{"formula": "D019 Ir3Mo", "case": "(0001) plane strained biaxially by -1.5%", "xc": "MACE-MPA-0 (machine-learned potential)", "energy relative to the unstrained cell [meV/atom]": 17.63, "mean in-plane stress, positive in tension [GPa]": -13.52}
{"formula": "BiSn2LaO6", "sg": "R-3", "case": "+1.5% [11-20] uniaxial strain", "xc": "PET-OMAD-S (machine-learned potential)", "energy relative to the unstrained cell [meV/atom]": 0.398, "uniaxial stress, positive in tension [GPa]": 0.727}
{"formula": "PdSiTe", "sg": "Pca21", "case": "(100) plane strained biaxially by +2%", "xc": "DFT-r2SCAN", "energy relative to the unstrained cell [meV/atom]": 9.866, "mean in-plane stress, positive in tension [GPa]": 3.631}
{"formula": "Cd5Hg3S8", "sg": "P3m1", "case": "-0.8% biaxial strain in the (11-20) plane", "xc": "PET-OMat-S+D3(BJ) (machine-learned potential)", "energy relative to the unstrained cell [meV/atom]": 0.755, "mean in-plane stress, positive in tension [GPa]": -0.578}